Calculated properties

Q: What does r2SCAN+rVV10 give for Li7N2Br (Amm2, #38)?
A: The magnetization M is 0.0 Bohr magnetons per atom.

Q: What does r²SCAN give for Ni9Li3BC2 (P-62m, #189)?
A: The magnetization M is 0.0 Bohr magnetons per atom.

Q: What does r²SCAN give for Sn4Zn2Mn6Mg (Amm2, #38) (remark: the magnetic order is undecided)?
A: The magnetization M is 0.0 Bohr magnetons per atom.

Task: estimate the r²SCAN result for TiMgSrO4 (Pnma, #62).
Answer: magnetization M 0.0 Bohr magnetons per atom

Task: estimate the r²SCAN result for Li6Mg2Mn3O8 (C2).
Answer: magnetization M 0.0 Bohr magnetons per atom

Task: estimate the GGA-PBE result for Li2BO (P-3m1).
Answer: magnetization M 0.0 Bohr magnetons per atom

Task: estimate the r2SCANh result for WYO4 (P-1, #2).
Answer: magnetization M 0.0 Bohr magnetons per atom

Q: What does GGA-PBE give for rhombohedral UCaO4?
A: The magnetization M is 0.0 Bohr magnetons per atom.

Q: What does GGA-PBE give for IrNdSi (P213, #198) (remark: 4f moments left out)?
A: The magnetization M is 0.0 Bohr magnetons per atom.

Q: What does r2SCAN+rVV10 give for Hf8B3Te6 (R-3m, #166) (remark: the magnetic order is undecided)?
A: The magnetization M is 0.1 Bohr magnetons per atom.

Task: estimate the r²SCAN result for InRhY (P-62m, #189).
Answer: magnetization M 0.0 Bohr magnetons per atom

Q: What does r2SCAN+rVV10 give for PdCl3 (Immm) (remark: the magnetic order is undecided)?
A: The magnetization M is 0.0 Bohr magnetons per atom.